First-principles data

Q: What does DFT (PBEsol) give for a Ge2 Ni1 Ru1(100) slab (space group P21) (14.1 Å film)?
A: The ⟨dNN⟩ is 2.417 Å, the slab thickness between the outermost nuclei is 12.69 Å and the minimum atomic pair distance r_min is 2.359 Å.

Q: What does PBE+D3(BJ) give for a sheet of Nb1 Se4 W1 (space group Cm) (1 layer)?
A: The ⟨dNN⟩ is 2.550 Å, the thickness excluding van der Waals radii is 3.433 Å, the a-axis lattice constant is 3.362 Å and the unit cell dimension b is 5.822 Å.

Q: What does r2SCAN meta-GGA give for a K1 Sb2(010) slab (space group C2/m) (6.3 Å film)?
A: The ⟨dNN⟩ is 3.022 Å, the slab thickness between the outermost nuclei is 4.103 Å and the minimum atomic pair distance r_min is 2.786 Å.

Q: What does DFT (PBE) give for the (10-10) surface of NiPd (space group P-3m1) (7.0 Å film)?
A: The ⟨dNN⟩ is 2.490 Å, the slab thickness between the outermost nuclei is 5.499 Å and the minimum atomic pair distance r_min is 2.394 Å.